We ran HSE06 hybrid DFT on an N atom (bonded to 4 Ga at 1.92 to 1.99 Å; 2.4 Å from the defect's centre; 6.0 Å into the GaN from the interface at the N face (000-1) of GaN) at interstitial H (charge -1; 4.6 Å into the GaN from the interface at the N face (000-1) of GaN) in a stack of SiO₂/GaN system (polar GaN orientations) (remark: one small model of the interface) and found that its ground-state intrinsic atomic orbital charge q_IAO of N is -0.85 e. We ran harmonic transition-state theory on optB88-vdW//rev-vdW-DF2 on the dissociation of adsorbed COOH into adsorbed CO₂ and H on Mo(110) (remark: the same calculation in rev-vdW-DF2 missed its lab check on barriers) and found that its log10 kf(200 °C) in s⁻¹ is 6.8, its log10 kf(300 °C) in s⁻¹ is 7.8, its log10 kf(400 °C) in s⁻¹ is 8.6 and its log10 of the reverse rate constant in s⁻¹ at 300 °C, per site at unit coverages is -0.1. When an O atom (bonded to 4 In at 2.14 to 2.31 Å) in amorphous In-Ga oxide (In:Ga = 3:1) (defect-free, quenched sample 3) is calculated with r²SCAN with semicore states (remark: such values missed their lab check; a learned potential made the glass), the C_Q (e²qQ/h) of ¹⁷O is 2.27 MHz. When an O atom (bonded to 2 In and 1 Ga; 2.87 Å from the defect) at an O vacancy holding two H (charge 0; as two H on metals; the missing O was bonded to 2 In and 2 Zn; nearest metals Zn at 2.1 Å, In at 2.2 Å, Zn at 2.6 Å, In at 3.2 Å and Ga at 3.4 Å) in amorphous InGaZnO4 of low density (5.24 g/cm³) is calculated with HSE06 on r²SCAN geometries (remark: such values missed their lab check; a learned potential made the glass; includes a lasting rearrangement of the glass), the C_Q (e²qQ/h) of ¹⁷O is 5.97 MHz. When the aqueous conversion of [Zn(C3H6NO3)(H2O)4]⁺ (octahedral, singlet, ligand bound by 1 amine N and 1 carboxyl O, protonated at alcohol O) to [Zn(C3H6NO3)(H2O)3]⁺ (square pyramidal, singlet, ligand bound by 1 amine N and 1 carboxyl O, protonated at alcohol O) (balanced by liquid water; ligand, in any protonation state: L-serinate) is calculated with PBE0-D3(BJ)/SMD//B3LYP-D4 with no outer waters (remark: not checked against measurements), the Gibbs energy change under standard-state conditions at 25 °C is 0.6 kJ/mol. We ran PBE0-D3(BJ)//ωB97X-D3(BJ) on the gas-phase abstraction Ru(PhEt)(chd) + H → Ru(cyclo[C(CHCH3)CHCHCHCHCH])(chd) + H2 (PhEt: ethylbenzene, chd: 1,3-cyclohexadiene) (remark: the same calculation in ωB97M-V missed its lab check on activation energies) and found that its Δ‡H at 298 K (doublet PES, referenced to separated reactants) is 10.8 kJ/mol. When an In atom (neighbours O at 2.14, 2.17, 2.18, 2.19, 2.24 and 2.32 Å; nearest metal Ga at 3.10 Å; 4.77 Å from the defect) at an O vacancy holding one H (charge 0; as H on metal; the missing O was bonded to 2 In and 1 Ga; nearest metals Ga at 1.6 Å, In at 2.2 Å, In at 2.7 Å, Ga at 3.1 Å and Ga at 3.4 Å) in non-crystalline In-Ga oxide of metal composition In:Ga = 1:2 is calculated with HSE06 on r²SCAN geometries (remark: not checked against measurements; a learned potential made the glass; this method's Ga and In couplings were 30 to 70% too small in two measured radicals; the isotropic part lacks core polarization; this form is never the stable one in HSE06), the ¹¹⁵In hyperfine tensor average (Axx + Ayy + Azz)/3 is 92.0 MHz, the principal ¹¹⁵In hyperfine coupling constant of least magnitude is 89.0 MHz, the intermediate-magnitude principal value of the ¹¹⁵In hyperfine tensor is 89.0 MHz and the largest-magnitude principal value of the ¹¹⁵In hyperfine tensor is 98.0 MHz. When the third transition state in the aqueous cleavage of the Si-O bond of Si(OSiH3)3-OH (a cluster model of SiO2) by water (3 further explicit waters, in pure water, associative path; at this point: H transfer) is calculated with ωB97M-V/SMD//B3LYP-D4, the Si–O(leaving group) Wiberg bond index is 0.55, the IAO partial charge of the central Si is 1.87 e and the leaving O atom charge (IAO) is -0.75 e.